DFT results

H-covered Si(001)-2×1, strained by +1.5% in its plane, reaction PH3(g) + H* → PH2* + H2(g) (exchange with a surface group; the two bonds swap partners) at a surface Si atom, in-plane supercell area 2.44 nm² / HSE06-D3(BJ)//r²SCAN+rVV10 (remark: not checked against measurements) / adsorption energy prior to reaction, negative for binding -0.34 eV / reaction energy from separated reactants to separated products -0.35 eV / reaction energy excluding product desorption (separated reactants to adsorbed products) -0.40 eV / desorption energy of the gaseous product 0.06 eV
gaseous RuClBr2, name: dibromochlororuthenium / r²SCAN-D4//ωB97X-D3(BJ) / Eel(S = 5/2) − Eel(S = 3/2) 0.27 eV / doublet-state electronic energy with respect to the quartet state 0.55 eV
amorphous In-Zn-O with In:Zn = 5:1, O atom (bonded to 4 In; 2.52 Å from the defect) at interstitial H (charge -1; as H on metal; nearest metals In at 2.0 Å, In at 2.0 Å, In at 2.7 Å, In at 3.1 Å and In at 3.2 Å) / HSE06 on r²SCAN geometries (remark: such values missed their lab check; a learned potential made the glass; usually not the lowest form at this charge; includes a lasting rearrangement of the glass) / ¹⁷O QCC (C_Q) -2.41 MHz
gaseous Hf(SMe)4, name: tetrakis(methanethiolato)hafnium / PBE0-D3(BJ)//ωB97X-D3(BJ) (remark: not checked against measurements) / VIE 8.40 eV / AIE 8.00 eV / E(neutral) − E(anion) with both at the neutral equilibrium geometry 0.46 eV / AEA 1.04 eV / VDE (anion) 1.39 eV
gallium monoarsenide in F-43m, ordered alloy with phosphorus at a site fraction x = 1/4 on the arsenic sublattice, Ga4As3P (P-43m), uncharged cell, stretched in the [111] direction with all other strains free to relax / RPBE / tensile stress (true) at 14.1% extension 10.2 GPa / tensile stress (true) at 15% extension 10.2 GPa / tensile stress (true) at 16.2% extension 9.83 GPa / tensile stress (true) at 17.5% extension 8.11 GPa
a-InGaZnO4 (cooling rate 270 K/ps), In atom (bonded to 5 O; to 4 O without the defect; 2.79 Å from the defect) at interstitial H (charge -1; as a hydroxyl; nearest metals Ga at 2.5 Å, Zn at 2.6 Å, Ga at 2.6 Å, In at 2.8 Å and Ga at 3.0 Å) / r2SCAN (remark: not checked against measurements; a learned potential made the glass; metals trap two of the electrons, and in HSE06 such forms are almost never as stable as charge +1; includes a lasting rearrangement of the glass; without the cell's charged background, about 0.2 eV higher per unit of positive charge; with the core hole its sign may differ) / initial-state ΔBE(In 1s) vs. the In mean in the defect-free film -0.17 eV / In 1s BE shift (initial state only, same atom, defective minus pristine) 0.09 eV
one Mo atom adsorbed on 4% biaxially tensile-strained free-standing pristine monolayer 1H-WSe2, adsorbed state, relaxed / r²SCAN+rVV10 / Bader partial charge of molybdenum 0.74 e / nearest-neighbor Mo–Se distance 2.57 Å / nearest-neighbor Mo–W distance 2.96 Å
amorphous In-Ga-O with In:Ga = 2:1, Ga atom (bonded to 5 O; 2.57 Å from the defect) at interstitial H (charge +1; as a hydroxyl; nearest metals Ga at 2.5 Å, Ga at 2.6 Å, Ga at 2.6 Å, In at 2.8 Å and In at 2.9 Å) / LAK on r²SCAN geometries (remark: such values missed their lab check; a learned potential made the glass) / C_Q(⁷¹Ga) -5.1 MHz
gaseous Co(SiH3), name: (silyl)cobalt / ωB97M-V//ωB97X-D3(BJ) / 2S+1 (ground state) 3
W(NtBu)2(NMe2)2 adsorbed on hydroxylated monoclinic HfO2(-111), with 2.3 terminal OH, 2.3 bridging OH and 2.3 H2O per nm², associative (non-dissociative) adsorption at 0.57 nm⁻² / r²SCAN+rVV10 / sum of the net atomic Bader charges over the adsorbate 0.10 e / change in vacuum level on adsorption -0.83 eV
an extra Sr atom in organosilicate glass (SiCOH) with one methyl group to each Si, charge +1, Fermi level at mid-gap, mean over cells' lowest sites / PBEsol on r²SCAN geometries (remark: not checked against measurements; the glass is a bond-switching model) / E_sol (ref. bulk Sr) 0.06 eV / solution energy relative to a free Sr atom -1.75 eV
sapphire (aluminum(III) oxide), Cl–vacancy complex (Cl_O–Va_Al), charge -2, atom: Al with 5 O at 1.77 to 2.08 Å and 1 Cl at 2.25 Å, 2.2 Å from the defect / r2SCAN / Al Bader charge q (ground state) 2.50 e / Bader charge difference Δq of Al (defective minus pristine crystal) -0.01 e
amorphous In-Ga-Zn-O (In:Ga:Zn = 1:3:2), O atom (bonded to 2 In and 1 Ga at 1.82 to 2.23 Å), non-defective cell, melt-quench realization 3 / r2SCAN (remark: such values missed their lab check; a learned potential made the glass) / ¹⁷O QCC (C_Q) 3.99 MHz / EFG asymmetry parameter η 0.62
wurtzite GaN co-doped with Ca (12.5% of cation sites) and Si (12.5% of cation sites), zero pressure, one Ga36Ca6Si6N48 SQS / r2SCAN (remark: not checked against measurements) / lattice parameter a 3.228 Å / unit-cell parameter c 5.214 Å
MoOI2* → MoI2* + O* on the Si-terminated tetragonal MoSi2(112) surface / harmonic transition-state theory on rev-vdW-DF2 (remark: this method missed its lab check on barriers) / log₁₀ of the forward rate constant kf (s⁻¹) at 200 °C 9.4 / log₁₀ of the forward rate constant kf (s⁻¹) at 300 °C 10.0 / log₁₀ of the forward rate constant kf (s⁻¹) at 400 °C 10.5 / log10 of the reverse rate constant in s⁻¹ at 300 °C, per site at unit coverages 5.0
lone Ir adatom on an Zn-doped Ir(111) surface (1/4 of top-layer sites substituted) / transition-state theory on PBEsol with r²SCAN+rVV10's prefactor (remark: not checked against measurements; the added element's arrangement is assumed) / rate constant k_hop(25 °C) per path, easiest direction 0.62 s⁻¹ / rate constant k_hop(100 °C) per path, easiest direction 210 s⁻¹ / rate constant k_hop(250 °C) per path, easiest direction 160000 s⁻¹ / rate constant k_hop(400 °C) per path, easiest direction 6.1e+06 s⁻¹
alpha-quartz silicon(IV) oxide in P3221, Sn at the Si position, charge -1, spin 1/2, about C1 symmetry, nucleus: Sn with 4 O at 1.98 to 2.07 Å, part of the defect and with the most spin / HSE06 (remark: a lower, rearranged state exists) / Voronoi atomic spin population ρ 0.444 electrons / s-orbital spin population in the atom's PAW sphere 0.301 electrons / site-projected net spin of p character (PAW sphere) 0.078 electrons / d-orbital spin population in the atom's PAW sphere 0.021 electrons / f-projected spin magnetization within the atom's PAW sphere 0.012 electrons
carbon in Fd-3m, substitutional Bi / r²SCAN with HSE06 band edges (remark: this method missed its lab check) / highest thermodynamically stable charge state 1 e / lowest stable defect charge state -1 e
Pca2_1 Hf0.5Zr0.5O2 (010) slab in vacuum (6 cation layers), polar direction c, Hf/Zr/Hf/Zr plane sequence, each surface loses 1 O per 27 Å² cell and gains 2 Cl per O lost / r²SCAN+rVV10 (remark: not checked against measurements) / surface stress fxx (x along the 5.06 Å cell edge, tensile > 0) -4.16 N/m / surface stress σs perpendicular to the 5.06 Å cell vector (negative if compressive) -1.78 N/m / absolute value of the shear surface stress τxy with x parallel to the 5.06 Å lattice vector 1.50 N/m
gas-phase dissociation ZrCp2Me2 → ZrCp2Me + CH3 / B2GP-PLYP-D3(BJ)//ωB97X-D3(BJ) (remark: not checked against measurements) / D_0 2.64 eV
amorphous In-Ga-Zn-O (In:Ga:Zn = 2:1:1), In atom (bonded to 6 O; 3.22 Å from the defect) at interstitial H (charge +1; as a hydroxyl; nearest metals In at 2.7 Å, In at 2.7 Å, In at 2.8 Å, In at 3.2 Å and Ga at 3.4 Å) / r2SCAN (remark: not checked against measurements; a learned potential made the glass; without the cell's charged background, about 0.2 eV higher per unit of positive charge; with the core hole its sign may differ) / initial-state ΔBE(In 1s) vs. the In mean in the defect-free film 0.52 eV / In 1s BE shift (initial state only, same atom, defective minus pristine) 0.03 eV
AlN(10-10) fully covered with Al–NH2 and N–H groups (one adsorbate per top-layer Al or N), band of the antisymmetric C-H stretch of CH3 bonded to N (the higher in wavenumber of 2 such; 2 modes per cell) at the reacting site after the step N-H* + Hf(NEtMe)4 → N-Hf(NEtMe)3* + HNEtMe, 0.9 nm² per periodic cell / r²SCAN+rVV10 (remark: not checked against measurements; noisy force constants; the product may have lower forms) / IR band intensity per simulation cell (electric field along the surface normal) 2.0 km/mol
gaseous Ta(NMe2)5, name: pentakis(dimethylamido)tantalum (PDMAT) / ωB97X-D3(BJ) / vibrational zero-point energy 11.243 eV
copper in Fm-3m, A-type step on the (111) surface, unreconstructed monatomic step, vicinal (223) surface, terrace width 10.2 Å, Cu atom with coordination number 10 (cutoff 3.03 Å) / PBEsol / outward relaxation perpendicular to the vicinal surface relative to the bulk-terminated position 0.05 Å / average change from bulk in the lengths of bonds to neighboring atoms 0.2 % / centre of gravity of the occupied d states referenced to the Fermi energy -2.65 eV